Simulation summary

optB88-vdW//r2SCAN+rVV10 run on Si(110), with one H on each top Si atom, reaction SiH3Me → SiH2Me* + H* (opening one of the surface's Si-Si bonds; SiH3Me = methylsilane), 1.25 nm² cell (remark: r2SCAN+rVV10 missed its lab check on barriers) finished: activation barrier (from the adsorbed state) = 2.62 eV, transition-state energy (relative to the separated reactants) = 2.33 eV
HSE06-D3(BJ)//r2SCAN+rVV10 run on (101) face of α-cristobalite (SiO2) bearing 4.9 single silanol groups per square nanometer, reaction OH* + BuSH → SBu* + H2O (BuSH = butanethiol), A = 1.63 nm² per cell (remark: r2SCAN+rVV10 missed its lab check on barriers) finished: activation barrier (from the adsorbed state) = 1.56 eV, transition-state energy (relative to the separated reactants) = 0.79 eV
HSE06-D3(BJ)//r2SCAN+rVV10 with a CCSD(T) cluster correction run on otherwise H-saturated Si(110), reaction Br* + H* → HBr(g) (recombinative desorption) at two bonded surface atoms (Ge-Br and Ge-H), A = 1.25 nm² per surface cell (remark: r2SCAN+rVV10 missed its lab check on barriers) finished: activation barrier = 2.19 eV, reverse barrier (from the adsorbed products) = 0.11 eV, overall barrier (largest rise from any state to a later one, desorption included) = 2.42 eV